Calculated properties

[r2SCAN+SOC] Nb3Ir2NiZnAl2 (space group Amm2): average volume per atom = 15.1 Å^3/atom